First-principles data

## Al2ClSb (P-6m2)
PET-OMAD-S (machine-learned potential) results
remark: doubtful: it includes the strain energy of another functional's geometry
energy of formation: 0.0 eV per atom

## Cs4GaNbBr12 (R-3m), +1% uniaxial strain along [1-100]
PBE results
remark: doubtful
lattice constant c: 38.93 Å

## MoRh3 (Pm-3m), on the lattice of NbRh3
PBEsol results
elastic constant C44: 181.3 GPa
Poisson's ratio (Hill average): 0.256
longitudinal speed of sound in a polycrystal: 6.308 km/s
transverse speed of sound in a polycrystal: 3.613 km/s
elastic Debye temperature: 493.3 K

## GaIn3SeTe3 (Immm), +1.6% uniaxial strain along [100]
LDA results
density of states within about 0.2 eV of the Fermi level: 0.427 states/eV per atom